{"formula": "tetragonal Cu1 Ga2 Te4", "sg": "P-42m, tetragonal", "xc": "r²SCAN", "unit cell dimension a [Å]": 5.755, "unit-cell parameter c [Å]": 6.241}
{"formula": "orthorhombic Ag1 Cu1 La2", "sg": "Pmn2_1, orthorhombic", "case": "(100) surface, 4.7 Å film", "xc": "HSE", "D(E) averaged from about 0.2 eV below to about 0.2 eV above E_F [states/eV per atom]": 0.852}
{"formula": "rhombohedral C1 Mo1 Ti1", "sg": "R3m, rhombohedral", "xc": "HSE", "D(E) averaged from about 0.4 eV below to about 0.4 eV above E_F [states/eV per atom]": 0.503}
{"formula": "trigonal Rh3 Zn2 Zr1", "sg": "P-3m1, trigonal", "xc": "r²SCAN", "V/N [Å³/atom]": 14.7}
{"formula": "filled skutterudite BaPt4Ge12", "case": "Al_Pt center, 1 in 8", "xc": "LDA", "remark": "doubtful: it includes the strain energy of another functional's geometry", "substitution energy [eV]": 1.52}
{"formula": "Zr5SnSb2", "sg": "C2/c", "case": "neutral H interstitial, 32-atom cell, from the pure elements", "xc": "PET-MAD-S 1.6 (machine-learned potential)", "energy of formation [eV]": -0.19}
{"formula": "α-cristobalite SiO2", "case": "(001) surface, 5.3 Å film", "xc": "GGA-PBEsol", "surface energy per unit area [J/m^2]": 2.04, "measured": "SiO2 (phase not stated): mean surface energy = 0.307 J/m² (silica)"}
{"formula": "tetragonal Al1 Cu1 Ni1", "sg": "I4mm, tetragonal", "xc": "GGA-PBEsol", "lowest zone-center optical phonon frequency (negative if imaginary) [cm⁻¹]": 204.5}
{"formula": "monoclinic Hg1 Te4 Zn3", "sg": "Cm, monoclinic", "case": "(010) surface, 6.5 Å film", "xc": "HSE", "surface energy per unit area [J/m^2]": 0.24}
{"formula": "tetragonal Al2 Ba1 Ge2", "sg": "I4/mmm, tetragonal", "case": "(101) surface, 12.1 Å film", "xc": "GGA-PBEsol", "D(E) averaged from about 0.2 eV below to about 0.2 eV above E_F [states/eV per atom]": 0.281}
{"formula": "monoclinic Al2 Ga3 In2 N7", "sg": "Cm, monoclinic", "case": "Se_N center (next to 3 Al and 1 Ga), 1 in 21", "xc": "r²SCAN", "calculated largest E_g near the Fermi energy [eV]": 1.403, "calculated energy of the lowest unoccupied state relative to the highest occupied state [eV]": 0.000}
{"formula": "tetragonal Nb1 Sb1 Si1", "sg": "P4/nmm, tetragonal", "case": "(100) surface, 5.4 Å film", "xc": "TASK", "D(E) averaged from about 0.2 eV below to about 0.2 eV above E_F [states/eV per atom]": 0.553}